Calculated properties

the gas-phase dissociative electron attachment e⁻ + Rh(OH) → Rh⁻ + OH / PBE0-D3(BJ)//ωB97X-D3(BJ) (remark: not checked against measurements; an atom's spin-orbit lowering may be too small) / 0 K thermochemical threshold energy 2.00 eV
gas-phase ion-pair formation e⁻ + ZnEt(nPr) → Zn(nPr)⁺ + C2H5⁻ + e⁻ / ωB97M-V//ωB97X-D3(BJ) (remark: not checked against measurements) / 0 K thermochemical threshold energy 9.91 eV
the gas-phase dissociative electron attachment e⁻ + RuCp(SiH3)(CO) → RuCp(SiH3)⁻ + CO / B2GP-PLYP-D3(BJ)//ωB97X-D3(BJ) (remark: not checked against measurements; a ground state's spin is unsure; spin-contaminated) / 0 K thermochemical threshold energy 2.20 eV
NH⁺ formation from gas-phase NH2 (e⁻ + NH2 → NH⁺ + H + 2e⁻) / ωB97M-V//ωB97X-D3(BJ) (remark: not checked against measurements; a ground state's spin is unsure) / 0 K thermochemical threshold energy 17.40 eV
the gas-phase ion-pair formation e⁻ + TaCl5(NH3) → TaCl4(NH3)⁺ + Cl⁻ + e⁻ / ωB97M-V//ωB97X-D3(BJ) (remark: not checked against measurements) / 0 K thermochemical threshold energy 6.87 eV
electron-induced heterolytic cleavage GeH2 → GeH⁺ + H⁻ in the gas phase / CCSD(T)//ωB97X-D3(BJ) (remark: not checked against measurements) / 0 K thermochemical threshold energy 9.97 eV
the gas-phase dissociative ionization e⁻ + Si(SiMe3)F3 → Si(SiMe3)F2⁺ + F + 2 e⁻ / B2GP-PLYP-D3(BJ)//ωB97X-D3(BJ) (remark: not checked against measurements) / 0 K thermochemical threshold energy 13.50 eV
the gas-phase ion-pair formation e⁻ + NiCl(OH) → Ni(OH)⁺ + Cl⁻ + e⁻ / ωB97M-V//ωB97X-D3(BJ) (remark: not checked against measurements) / 0 K thermochemical threshold energy 8.96 eV
gas-phase electron-impact dissociative ionization GeCl2(OH2) + e⁻ → H2O⁺ + GeCl2 + 2e⁻ / CCSD(T)//ωB97X-D3(BJ) (remark: not checked against measurements) / 0 K thermochemical threshold energy 13.03 eV
dissociative (e,2e) ionization of gas-phase B(OH) to B⁺ and neutral OH / ωB97M-V//ωB97X-D3(BJ) (remark: not checked against measurements) / 0 K thermochemical threshold energy 15.09 eV
gas-phase dissociative ionization e⁻ + SiHMe(OEt) → SiHMe⁺ + OEt + 2 e⁻ / r2SCAN-D4//ωB97X-D3(BJ) (remark: not checked against measurements; a structure keeps a stray imaginary mode) / 0 K thermochemical threshold energy 11.93 eV
gas-phase dissociative electron attachment e⁻ + TeH(NEtMe) → Te(NEtMe) + H⁻ / ωB97M-V//ωB97X-D3(BJ) (remark: not checked against measurements) / 0 K thermochemical threshold energy 1.75 eV
the gas-phase dissociative ionization e⁻ + IrBr(CO)2 → IrBr(CO)⁺ + CO + 2 e⁻ / CCSD(T)//ωB97X-D3(BJ) (remark: not checked against measurements) / 0 K thermochemical threshold energy 11.53 eV
the gas-phase ion-pair formation e⁻ + Ga(OEt)2 → Ga(OEt)⁺ + OEt⁻ + e⁻ / ωB97M-V//ωB97X-D3(BJ) (remark: not checked against measurements) / 0 K thermochemical threshold energy 8.63 eV
gas-phase dissociative electron attachment e⁻ + As(OMe) → As⁻ + OCH3 / B2GP-PLYP-D3(BJ)//ωB97X-D3(BJ) (remark: not checked against measurements) / 0 K thermochemical threshold energy 2.02 eV
the gas-phase dissociative electron attachment e⁻ + Mo(NtBu)2H → Mo(NtBu)2 + H⁻ / r2SCAN-D4//ωB97X-D3(BJ) (remark: not checked against measurements; a ground state's spin is unsure) / 0 K thermochemical threshold energy 2.41 eV